DFT results

crystal, symmetry, case, functional, remark, result
Ba₂Ag₆In, P3̄m1, "(101̄1) surface plane, 8.2 Å thin film", BLYP, -, workfunction 2.59 eV
ordered Sc₀.₇₅Ga₀.₂₅N, C2/m, "(010) surface plane, 7.8 Å thin film", optB88-vdW, doubtful: it includes the strain energy of another functional's geometry, surface energy σ 2.88 J/m^2
Sr₂PtCd₃Al₄, P4̄m2, -, MS1, doubtful, average DOS within approximately ±0.4 eV of the Fermi level 0.421 states/eV per atom
Pb₃Sn₂SSe₄, I4/mmm, "(100) surface plane, 8.5 Å thin film", DFT (LDA), doubtful: it includes the strain energy of another functional's geometry, surface energy σ 0.44 J/m^2
SrCa₂Te₃, Immm, -, HSE12+SOC, -, calculated band gap Eg 2.32 eV
Zn2Ga3AlIn2, C2/m, -, DFT-PBEsol, -, lattice parameter a 6.010 angstrom; length of lattice vector b 16.43 angstrom; length of lattice vector c 4.249 angstrom; density 6.665 g/cm3; mean NN distance 2.916 angstrom; average distance from Al to its 12 nearest neighbors 3.005 angstrom
TaB₂, I4₁/amd, "(100) surface plane, 4.8 Å thin film", hybrid DFT (HSE06), doubtful: it includes the strain energy of another functional's geometry, surface energy σ 2.91 J/m^2
Zr₂Pd₉Zn, P4/mmm, "tantalum incorporated on the zirconium sublattice, 1 out of 4", DFT-PBEsol, -, ΔE_sub 1.09 eV
Mn2AlGaGe2, Imma, -, DFT-PBEsol, -, "E_mix (ref. MnGaGe and MnAlGe, both P4/nmm) 0.121 meV per atom; Poisson's ratio (Voigt–Reuss–Hill average) 0.293; polycrystalline P-wave velocity 5.763 km s⁻¹; polycrystalline transverse sound velocity 3.118 km s⁻¹; elastic-constant Debye temperature TD 425.9 K"
Sc₄CuAg₅, Cmmm, -, DFT-PBEsol, -, volume 18.1 Å3/atom
Zr₂B, R3̄m, "carbon incorporated on the boron sublattice, 1 out of 8", DFT (r2SCAN), -, "lattice parameter a 3.185 angstrom; length of lattice vector c 34.50 angstrom; ⟨dNN⟩ (dopant site, 3-fold coordination) 1.819 angstrom; relative change in mean atomic volume -1.070 %"
CdSnS₂, P4/mmm, "neutral hydrogen interstitial defect, 32-atom host supercell", rVV10, -, average DOS within approximately ±0.4 eV of the Fermi level 0.146 states/eV per atom
SnSb₂Te₄, R3̄m, "platinum incorporated on the tin sublattice, 1 out of 4", optB86b-vdW, doubtful, net spin magnetic moment per cell 0.092 μB; largest on-site spin moment 0.013 μB
Ta₂CN, P6̄m2, "oxygen incorporated on the nitrogen sublattice (site 2 of 2), 8.33% O doping", DFT (r2SCAN), -, "lattice parameter a 2.989 angstrom; length of lattice vector c 23.01 angstrom; ⟨dNN⟩ (dopant site, 6-fold coordination) 2.282 angstrom; relative change in mean atomic volume 0.101 %"
NbO2I, Pnma, "sheet, 1 layer", DFT (LDA), doubtful: it includes the strain energy of another functional's geometry, enthalpy of formation -2.43 eV per atom
ordered Sr₀.₁₂₅Ca₀.₈₇₅, Fm3̄m, "barium incorporated on the strontium sublattice, 1 out of 4", r²SCAN-L, -, average DOS within approximately ±0.4 eV of the Fermi level 1.204 states/eV per atom
HfTaNb, P3m1, "(112̄0) surface plane, 11.7 Å thin film", DFT-PBEsol, -, calculated band gap Eg 0.00 eV
HfZr₃CN₃, P4mm, "(110) surface plane, 4.6 Å thin film", r²SCAN+SOC, -, average DOS within approximately ±0.2 eV of the Fermi level 0.413 states/eV per atom
TaWO4, Cm, "sheet, 2 layers", r²SCAN+D3(BJ), -, workfunction 7.32 eV
LaPtAlSi₂, I4mm, -, BEEF-vdW, doubtful: it includes the strain energy of another functional's geometry, enthalpy of formation -0.79 eV per atom
InTaO₄, Cmmm, "(100) surface plane, 16.9 Å thin film", DFT-PBEsol, -, ionization potential 6.76 eV
NiNb₂S₄Se₂, C2/m, "free-standing 2D crystal, 2-layer stack", DFT (r2SCAN), -, average DOS within approximately ±0.2 eV of the Fermi level 0.178 states/eV per atom
ordered Hf₀.₅Zr₀.₅Al₂, F4̄3m, "neutral vacancy on the hafnium sublattice, 24-atom host supercell", HISS, -, average DOS within approximately ±0.4 eV of the Fermi level 0.317 states/eV per atom
SrAg2S2, Fddd, "K substituting for Sr, 1 in 6", WC, doubtful: it includes the strain energy of another functional's geometry, ΔE_sub 3.05 eV